Simulation summary

Mo6 Ta2 Ti1 (space group P-31m) by PET-MAD-S 1.6 (machine-learned potential) => formation energy -0.13 eV per atom